First-principles data

| Formula | Functional | Remark | Bond dissociation energy at 0 K [eV] |
|---|---|---|---|
| gas-phase dissociation La(OMe)3 → La(OMe)2 + OCH3 | r2SCAN-D4//ωB97X-D3(BJ) | not checked against measurements | 4.37 |